{"formula": "monoclinic Al1 O4 W1", "sg": "C2/m", "case": "Hf replacing W (Hf_W), 1 out of 8", "xc": "r²SCAN+SOC", "energy of substitution [eV]": -3.58}
{"formula": "tetragonal Co3 Ga2 V1", "sg": "P4/mmm", "xc": "PBEsol+DMFT", "maximum PM-phase persistent d-shell moment [μB]": 0.362, "max. d-shell μ_inst [μB]": 1.900, "quasiparticle mass renormalisation": 1.478}
{"formula": "Cd3SSeTe", "sg": "Imm2", "case": "(100) surface, 6.5 Å film", "xc": "r2SCAN", "electron affinity (EA) [eV]": 3.96}
{"formula": "Eu2RuH6", "sg": "Fm-3m", "case": "(110) surface, 5.2 Å film", "xc": "PBEsol", "E_surf [J m-2]": 0.78}
{"formula": "monoclinic In1 O6 Sc3", "sg": "Cm", "case": "Zn replacing Sc (Zn_Sc) (site 1 of 3), 11.1% Zn-doped", "xc": "LDA", "total spin magnetic moment of the cell [μB]": 1, "highest spin moment of any atom [μB]": 0.217}
{"formula": "Co3Ga", "case": "(100) film, about 7 Å thick, with Sn for the outermost Ga", "xc": "v2-sregTM", "density of states within about 0.2 eV of the Fermi energy [states/eV per atom]": 0.938, "spin polarization ratio near the Fermi energy [%]": -51.20, "highest spin moment of any atom [μB]": 1.720}
{"formula": "monoclinic As2 In3 P1", "sg": "P2₁", "case": "Ge replacing In (Ge_In) (site 2 of 3), 1 out of 12", "xc": "PET-MAD-S 1.6+D3(BJ) (machine-learned potential)", "energy of substitution [eV]": 1.05}
{"formula": "LaIrO4", "sg": "P21/c", "xc": "HSE06", "remark": "doubtful: it includes the strain energy of another functional's geometry", "heat of formation [eV/atom]": -1.79}
{"formula": "orthorhombic ordered In₀.₅Al₀.₅S", "sg": "Pnma", "case": "Pb replacing In (Pb_In), 12.5% Pb-doped", "xc": "r²SCAN+rVV10", "cell length a [angstrom]": 7.871, "b [angstrom]": 3.679, "c-axis length [angstrom]": 12.98, "average bond length at the dopant site (2 nearest neighbors) [angstrom]": 2.860, "change in average atomic volume [%]": -1.110}
{"formula": "As1 Fe1", "case": "(001)-oriented slab, with a thickness of about 9 Å", "xc": "PBEsol", "remark": "not the ground state; doubtful", "magnetic moment [μ_B/atom]": 0.35}
{"formula": "trigonal Al3 Cu1 Ge2 Mg3", "sg": "P31m", "case": "Bi replacing Ge (Bi_Ge), 1 out of 6", "xc": "LDA", "density of states within about 0.4 eV of the Fermi energy [states/eV per atom]": 0.284}
{"formula": "tetragonal ordered Mg₁.₅Zn₀.₅Au", "sg": "P4/mmm", "xc": "HSE06", "calculated electronic band gap [eV]": 0.00}